Computed values

* TaNbMo₂Al₁₂ (Pmmm), vanadium at the molybdenum position, on 1 of 4 sublattice sites: PBEsol (remark: doubtful: the cells may differ in a second way, such as a distortion that only some of them made, so their differences needn't come from the stated change) DOS within ~0.4 eV of EF 0.341 states/eV per atom
* NaTl-type LiZn, (111) surface plane, slab thickness = 3.5 Å: LDA (remark: doubtful: it includes the strain energy of another functional's geometry) E_surf 0.70 J m⁻²
* In6Se5S (Cm): MACE-MPA-0+D3(BJ) (machine-learned potential) average volume per atom 29.6 A^3/atom
* NbNiSi (P4₂/mmc), (101) surface plane, slab thickness = 13.2 Å: PBE DOS within ~0.2 eV of EF 0.914 states/eV per atom
* rhombohedral Sb₂Se₃, freestanding sheet, 1-layer-thick film: PBE+D3(BJ) electron affinity (EA) 4.80 eV; vs observed: Sb2Se3 (Pnma): electron affinity = 4.15 eV
* Pb6S5Se (C2/m), (100) surface, 19.2 Å film: RPBE ionization potential (IP) 4.23 eV
* Ga₈P₅N₃ (I4/mmm): RPBE DOS within ~0.4 eV of EF 0.382 states/eV per atom
* 3C-Ag, (001) surface plane, slab thickness = 12.2 Å: CHGNet 0.3.0 (machine-learned potential) E_surf 0.56 J m⁻²; vs observed: Ag (Fm-3m): mean surface energy = 1.086 J/m²